[GLLB-SC] AlBN2 [P3m1]: calculated smallest valence-to-conduction band gap at the same k-point = 6.973 eV
[vdW-DF-C09] InOF [Fddd]: lowest zone-centre optic mode frequency (negative when imaginary) = -93.55 1/cm
[vdW-DF-cx] cesium tin iodide CsSnI3 [Pm-3m], at the lattice parameters of CsSnBr3: arithmetic mean of the Voigt and Reuss shear moduli = 13.79 GPa, VRH Young's modulus = 37.11 GPa, second-order elastic constant C11 = 91.75 GPa, second-order elastic constant C12 = 14.24 GPa, second-order elastic constant C44 = 5.70 GPa, VRH Poisson's ratio = 0.346
[GFN1-xTB (tight binding)] GeSi4C5 [P3m1]: effective mass of electrons = 0.71 m_e
[HSE06] rubidium rhenium fluoride Rb2ReF6 [P-3m1]: maximum local spin moment = 1.544 Bohr magnetons
[r²SCAN] barium strontium tantalum oxide BaSrTa2O6 [Amm2]: DOS within ~0.2 eV of E_F = 0.234 states/eV per atom
[GFN1-xTB (tight binding)] zirconium titanium oxide ZrTi3O8 [Cm], -3% (100) biaxial strain, out-of-plane dimension fixed (remark: doubtful): hole effective mass m_h* harmonically averaged over directions = 3.575 m_e
[EAM (force field)] intermetallic CoPtNi [Imm2]: volume = 12.0 A^3/atom
[GW (G0W0@PBEsol)] NaPO3 [R3m], at the lattice parameters of AgPO3: calculated smallest valence-to-conduction band gap at the same k-point = 6.099 eV
[PET-MAD-S 1.6 (machine-learned potential)] SrPSe3 [P21/c], -0.75% isotropic strain within the (001) plane: strain energy = 0.349 meV/atom, avg. in-plane stress (+ = tension) = -0.284 GPa
[PBE+D3(BJ)] W4Se7Te [P3m1], +3% biaxial strain in the (0001) plane: effective mass of electrons = 0.46 m_e
[HSE06@PBE] Al2PAs [P3m1], +1.5% (0001) biaxial strain, out-of-plane dimension fixed: calculated energy band gap = 2.12 eV
[PBEsol] magnesium iron oxide MgFe2O4 [I41/amd], ε = -2.4% along [100], all other strain components zero: maximum local spin moment = 3.676 Bohr magnetons, uniaxial stress σ (positive in tension) = -5.561 GPa [measured: MgFe2O4 (spinel, Fd-3m): ordered moment 3.89 μB (for Fe, Fe3+ on tetrahedral A site, 14 mol% Mg on A sites, neutron diffraction)]
[MACE-MPA-0 (machine-learned potential)] hafnium ruthenium iridium oxide HfRu2IrO8 [Pmmm], +4.5% (100) biaxial strain, out-of-plane dimension fixed: strain energy = 56.17 meV/atom, avg. in-plane stress (+ = tension) = 15.31 GPa
[SevenNet-l3i5 (machine-learned potential)] GaIn2PAs2 [Cm], -2% isotropic strain within the (001) plane: lowest zone-centre optic mode frequency (negative when imaginary) = 67.54 1/cm
[SevenNet-0 (machine-learned potential)] hafnium tantalum carbide HfTa3C4 [Pm-3m], +1% isotropic strain within the (111) plane (remark: without LO-TO splitting): highest optical phonon frequency at Γ = 579 1/cm
[GFN1-xTB (tight binding)] ZrSi5C6 [P3m1]: hole effective mass m_h* harmonically averaged over directions = 1.246 m_e, second-order elastic constant C11 = 350.1 GPa, second-order elastic constant C12 = 111.8 GPa, second-order elastic constant C13 = 78.78 GPa, second-order elastic constant C33 = 347.1 GPa
[r²SCAN] AlB2-type HfB2 [P6/mmm] (remark: without LO-TO splitting): highest optical phonon frequency at Γ = 816 1/cm
[LDA] intermetallic Fe7Ru [P-6m2], at 4 GPa: DOS within ~0.2 eV of E_F = 1.096 states/eV per atom
[SevenNet-0 (machine-learned potential)] yttrium scandium indium nitride YSc6InN8 [C2/m] (remark: without LO-TO splitting): highest optical phonon frequency at Γ = 600 1/cm
[PBE+D3(BJ)] Bi3Te2Se [P3m1], -2.4% isotropic strain within the (0001) plane: perpendicular strain ε_⊥ along the (0001) normal = 2.773 %
[GFN1-xTB (tight binding)] GeSi3 [P-4m2], -4.5% biaxial strain in the (001) plane: volume = 21.5 A^3/atom
[PBE] iron cobalt nickel boride FeCo2NiB2 [Cm], +1% isotropic strain within the (001) plane: DOS within ~0.2 eV of E_F = 1.023 states/eV per atom, spin polarization near the Fermi level = -53.32 %, maximum local spin moment = 2.103 Bohr magnetons, strain energy = 1.323 meV/atom, avg. in-plane stress (+ = tension) = 3.013 GPa
[LAK] yttrium scandium nitride YScN2 [P4/mmm]: volume = 13.5 A^3/atom